{"compound": "ZrCaGeO5", "space_group": "#2", "method": "HSE06", "theoretical direct gap Eg^dir [eV]": 5.68}
{"compound": "PtBa3O4", "space_group": "#139", "method": "HSE06", "theoretical direct gap Eg^dir [eV]": 3.09}
{"compound": "W2FeB2", "space_group": "P4/mbm", "method": "r2SCAN", "average volume per atom [Å^3/atom]": 10.5}
{"compound": "Dy2O3", "space_group": "P-3m1", "system": "interstitial N", "method": "the study of a defect (r2SCAN, against HSE06's band edges)", "defect formation energy at mid-gap under the most favorable growth conditions [eV]": 4.56, "midgap interstitial formation energy E_form relative to the elemental phase [eV]": 3.53}
{"compound": "Bi2Pb5Te8", "space_group": "#164", "system": "neutral Te vacancy", "method": "r2SCAN+rVV10", "change in net magnetic moment per vacancy [μ_B]": 0.00}
{"compound": "In4Sb3As", "space_group": "I-42m", "method": "HSEsol", "net spin moment [μB per atom]": 0.00}
{"compound": "NaScP2S6", "space_group": "Fdd2", "method": "r2SCAN", "E_f [eV/atom]": -1.02}
{"compound": "Tm3AsS2", "space_group": "#71", "method": "r2SCAN", "mass per unit volume [g/cc]": 8.51, "energy relative to the most stable decomposition products [meV atom⁻¹]": -2, "N(EF) [per eV per atom]": 0.35}
{"compound": "Mg3SeS2", "space_group": "#9", "method": "G0W0 with spin-orbit coupling", "theoretical Eg [eV]": 5.03}
{"compound": "In4PdLa(100) slab", "space_group": "#63", "method": "r2SCAN", "work function Φ [eV]": 3.97}
{"compound": "chalcopyrite silver aluminum ditelluride", "method": "r2SCAN+rVV10", "maximum eigenvalue of the hole effective-mass tensor [mₑ]": 0.70, "energy separation to the next band at the valence band maximum [eV]": 0.19, "minimum VB1–VB2 splitting over states near the VBM [eV]": 0.12, "absolute VBM offset between spin channels [eV]": 0.00}
{"compound": "SrFe2P4O14", "space_group": "#2", "method": "HSE06 (on a learned potential's structures, which DFT didn't relax again where its forces were small, with any size correction from that potential's own relaxations, and in HSE06's lattice)", "HSE06 migration barrier of interstitial H along the lowest-energy path [eV]": 0.578}
{"compound": "TaAgCs2Te4", "space_group": "#70", "method": "r2SCAN+rVV10", "E_f [eV/atom]": -0.80}
{"compound": "PN5S3F2", "space_group": "R3m", "system": "interstitial Li", "method": "the study of a defect (r2SCAN+rVV10, against HSE06's band edges)", "defect formation energy at mid-gap under the most favorable growth conditions [eV]": 0.79, "midgap interstitial formation energy E_form relative to the elemental phase [eV]": -2.30}
{"compound": "Zn2Ba3Sb4", "space_group": "#12", "method": "r2SCAN", "E_surf for the lowest-energy termination of the most easily formed face [J m⁻²]": 0.38}
{"compound": "wurtz-stannite MgCu2SiSe4(120) slab", "method": "r2SCAN", "E_surf [J m⁻²]": 0.26}